Computed values

When Ba2MnTaO6 in Fm-3m is calculated with r²SCAN, the mean density of states in a window of roughly ±0.2 eV centred on EF is 0.166 states/eV per atom, the spin polarisation in the vicinity of the Fermi level is 100 % and the maximum local spin moment is 3.791 μB.